At the r²SCAN level, rhombohedral SnHfN2 (space group R3m) shows a volume of 16.1 Å³ per atom.

According to r²SCAN+rVV10, monoclinic HgCu2SiTe3Se (space group Cm) has a volume of 26.2 Å³ per atom.

At the r²SCAN level, CuPb2Bi2 (space group P4/mnc) (no spin) shows a volume of 27.9 Å³ per atom.

At the r²SCAN+rVV10 level, rhombohedral IrSr3O6 (space group R-3) shows a volume of 14.7 Å³ per atom.

According to r²SCAN, cubic Ir6Ca4O19 (space group I23) has a volume of 12.9 Å³ per atom.

According to r²SCAN, rhombohedral Cr2K2AsS3 (space group R-3m) has a volume of 21.1 Å³ per atom.

At the r²SCAN level, Ni2GaGe2 (space group P-3m1) shows a volume of 14.1 Å³ per atom.

According to r²SCAN, monoclinic Ir2Mo (space group P2_1/m) has a volume of 14.5 Å³ per atom.